Simulation summary

According to r2SCAN+rVV10, C9H6CoN8O2 (C2) has an electrons per atom (filled shells, N 2p) of 3.2, a band centre from the valence band top (filled shells, N 2p) of -4.84 eV, an electrons per atom (filled shells, H 1s) of 0.6 and a band centre from the valence band top (filled shells, H 1s) of -6.44 eV.

At the r2SCAN+rVV10 level, BaGeS2 (P21/c) shows an electrons per atom (filled shells, Ba 5p) of 6.0, a band centre from the valence band top (filled shells, Ba 5p) of -12.36 eV, an electrons per atom (filled shells, Ge 4s) of 1.7, a band centre from the valence band top (filled shells, Ge 4s) of -6.78 eV, an electrons per atom (filled shells, Ge 4p) of 2.2 and an electrons per atom (filled shells, S 3p) of 4.9.

At the r2SCAN+rVV10 level, KCrP2SeS6 (C2) shows an electrons per atom (filled shells, K 3p) of 6.0, a band centre from the valence band top (filled shells, K 3p) of -13.15 eV, an electrons per atom (filled shells, Cr 3d) of 4.7, a band centre from the valence band top (filled shells, Cr 3d) of -1.79 eV, an electrons per atom (filled shells, P 3p) of 2.8 and an electrons per atom (filled shells, Se 4p) of 4.3.

According to r2SCAN meta-GGA, TlRu(HF2)F4 (P1) has an electrons per atom (filled shells, Tl 6s) of 1.9, a band centre from the valence band top (filled shells, Tl 6s) of -2.87 eV, an electrons per atom (filled shells, Tl 6p) of 0.3, a band centre from the valence band top (filled shells, Tl 6p) of -4.46 eV, an electrons per atom (filled shells, Ru 4d) of 5.6 and a band centre from the valence band top (filled shells, Ru 4d) of -3.76 eV.

According to r2SCAN meta-GGA, La2Rh4Ga3 (Cmce) has an electrons per atom (filled shells, La 5d) of 2.1, a band centre from the Fermi level (filled shells, La 5d) of -2.81 eV, an electrons per atom (filled shells, La 4f) of 0.2, a band centre from the Fermi level (filled shells, La 4f) of -1.91 eV, an electrons per atom (filled shells, Rh 4d) of 8.4 and a band centre from the Fermi level (filled shells, Rh 4d) of -2.37 eV.

According to r2SCAN meta-GGA, LaMgIn3 (I-4m2) has an electrons per atom (filled shells, La 5d) of 2.1, a band centre from the Fermi level (filled shells, La 5d) of -1.92 eV, an electrons per atom (filled shells, La 4f) of 0.1, a band centre from the Fermi level (filled shells, La 4f) of -1.21 eV, an electrons per atom (filled shells, In 5s) of 1.1 and a band centre from the Fermi level (filled shells, In 5s) of -6.37 eV.

According to r2SCAN meta-GGA, YRhPdAu (Pmmm) has an electrons per atom (filled shells, Au 5d) of 9.6 and a band centre from the Fermi level (filled shells, Au 5d) of -4.60 eV.

According to r2SCAN meta-GGA, Sr2GaGe (P21/m) has an electrons per atom (filled shells, Ga 4s) of 1.4, a band centre from the Fermi level (filled shells, Ga 4s) of -5.66 eV, an electrons per atom (filled shells, Ga 4p) of 2.8, a band centre from the Fermi level (filled shells, Ga 4p) of -1.40 eV, an electrons per atom (filled shells, Ge 4s) of 1.5 and a band centre from the Fermi level (filled shells, Ge 4s) of -7.92 eV.

According to r2SCAN+rVV10, Ba6Ge2ON (P21/c) has an electrons per atom (filled shells, O 2p) of 5.3, a band centre from the Fermi level (filled shells, O 2p) of -2.79 eV, an electrons per atom (filled shells, N 2p) of 4.8 and a band centre from the Fermi level (filled shells, N 2p) of -0.81 eV.

According to r2SCAN meta-GGA, V2Rh3Ir3 (Pmmm) has an electrons per atom (filled shells, V 3d) of 3.8, a band centre from the Fermi level (filled shells, V 3d) of -2.62 eV, an electrons per atom (filled shells, Rh 4d) of 8.2, a band centre from the Fermi level (filled shells, Rh 4d) of -3.36 eV, an electrons per atom (filled shells, Ir 5d) of 7.9 and a band centre from the Fermi level (filled shells, Ir 5d) of -3.67 eV.

At the r2SCAN+U+rVV10 level, CsSrFe2Br8 (P-1) shows an electrons per atom (filled shells, Cs 5p) of 6.0, a band centre from the valence band top (filled shells, Cs 5p) of -7.62 eV, an electrons per atom (filled shells, Fe 3d) of 6.1, a band centre from the valence band top (filled shells, Fe 3d) of -5.17 eV, an electrons per atom (filled shells, Br 4p) of 5.6 and a band centre from the valence band top (filled shells, Br 4p) of -2.42 eV.

At the r2SCAN meta-GGA level, Ruddlesden–Popper NaNdTiO4 (P4/nmm) shows an electrons per atom (filled shells, Nd 5d) of 1.2, a band centre from the valence band top (filled shells, Nd 5d) of -2.11 eV, an electrons per atom (filled shells, Ti 3d) of 2.0, a band centre from the valence band top (filled shells, Ti 3d) of -3.08 eV, an electrons per atom (filled shells, O 2p) of 4.9 and a band centre from the valence band top (filled shells, O 2p) of -1.92 eV.

At the r2SCAN meta-GGA level, Ag6Zn5Al (Cmmm) shows an electrons per atom (filled shells, Ag 4d) of 9.8, a band centre from the Fermi level (filled shells, Ag 4d) of -5.59 eV, an electrons per atom (filled shells, Zn 3d) of 10, a band centre from the Fermi level (filled shells, Zn 3d) of -7.92 eV, an electrons per atom (filled shells, Al 3p) of 3.1 and a band centre from the Fermi level (filled shells, Al 3p) of -3.66 eV.

At the r2SCAN+rVV10 level, C38H34N6O2 (P-1) shows an electrons per atom (filled shells, N 2p) of 3.3 and a band centre from the valence band top (filled shells, N 2p) of -5.06 eV.

At the r2SCAN+U level, Ca6MoO8 (I4/mmm) shows an electrons per atom (filled shells, Mo 4d) of 3.8, a band centre from the valence band top (filled shells, Mo 4d) of -3.60 eV, an electrons per atom (filled shells, O 2p) of 5.3 and a band centre from the valence band top (filled shells, O 2p) of -3.01 eV.

According to r2SCAN meta-GGA, Sr4PdGa (C2/c) has an electrons per atom (filled shells, Pd 4d) of 9.7, a band centre from the Fermi level (filled shells, Pd 4d) of -2.80 eV, an electrons per atom (filled shells, Ga 4s) of 1.7, a band centre from the Fermi level (filled shells, Ga 4s) of -5.67 eV, an electrons per atom (filled shells, Ga 4p) of 3.5 and a band centre from the Fermi level (filled shells, Ga 4p) of -0.88 eV.

According to r2SCAN meta-GGA, Y2Cu2SnGe (P3m1) has an electrons per atom (filled shells, Y 4d) of 2.2, a band centre from the Fermi level (filled shells, Y 4d) of -2.82 eV, an electrons per atom (filled shells, Cu 3d) of 9.7, a band centre from the Fermi level (filled shells, Cu 3d) of -3.55 eV, an electrons per atom (filled shells, Sn 5s) of 1.3 and a band centre from the Fermi level (filled shells, Sn 5s) of -8.14 eV.

According to r2SCAN+rVV10, Sr2SnTe4 (Ama2) has an electrons per atom (filled shells, Sn 5s) of 1.4, a band centre from the valence band top (filled shells, Sn 5s) of -7.63 eV, an electrons per atom (filled shells, Sn 5p) of 2.3, an electrons per atom (filled shells, Te 5s) of 1.8, a band centre from the valence band top (filled shells, Te 5s) of -10.24 eV and an electrons per atom (filled shells, Te 5p) of 4.8.

At the r2SCAN meta-GGA level, Sc2TiIn (Cmcm) shows an electrons per atom (filled shells, Sc 3d) of 1.8, a band centre from the Fermi level (filled shells, Sc 3d) of -1.20 eV, an electrons per atom (filled shells, Ti 3d) of 2.9, a band centre from the Fermi level (filled shells, Ti 3d) of -0.83 eV, an electrons per atom (filled shells, In 5s) of 1.3 and a band centre from the Fermi level (filled shells, In 5s) of -5.86 eV.

At the r2SCAN meta-GGA level, stannite Cu2ZnGeSe4 (I-42m) shows an electrons per atom (filled shells, Ge 4p) of 2.2, an electrons per atom (filled shells, Se 4p) of 4.7 and a band centre from the valence band top (filled shells, Se 4p) of -3.91 eV.

According to r2SCAN meta-GGA, MgZrRh (Pnma) has an electrons per atom (filled shells, Zr 4d) of 3.2, a band centre from the Fermi level (filled shells, Zr 4d) of -2.19 eV, an electrons per atom (filled shells, Rh 4d) of 8.4 and a band centre from the Fermi level (filled shells, Rh 4d) of -2.79 eV.

At the r2SCAN+rVV10 level, C3H6S4 (P21/c) shows an electrons per atom (filled shells, C 2p) of 3.3, a band centre from the valence band top (filled shells, C 2p) of -6.11 eV, an electrons per atom (filled shells, H 1s) of 0.6, a band centre from the valence band top (filled shells, H 1s) of -6.06 eV, an electrons per atom (filled shells, S 3p) of 4.1 and a band centre from the valence band top (filled shells, S 3p) of -3.05 eV.

At the r2SCAN+U level, Mn2NbV3O12 (C2/m) shows an electrons per atom (filled shells, Mn 3d) of 5.1, a band centre from the valence band top (filled shells, Mn 3d) of -2.86 eV, an electrons per atom (filled shells, Nb 4d) of 2.5, a band centre from the valence band top (filled shells, Nb 4d) of -5.06 eV, an electrons per atom (filled shells, V 3d) of 2.9 and a band centre from the valence band top (filled shells, V 3d) of -4.77 eV.

According to r2SCAN+rVV10, Y6RhBi2 (P-62m) has an electrons per atom (filled shells, Y 4d) of 2.0, a band centre from the Fermi level (filled shells, Y 4d) of -1.82 eV, an electrons per atom (filled shells, Rh 4d) of 8.3, a band centre from the Fermi level (filled shells, Rh 4d) of -2.59 eV, an electrons per atom (filled shells, Bi 6s) of 1.6 and a band centre from the Fermi level (filled shells, Bi 6s) of -11.46 eV.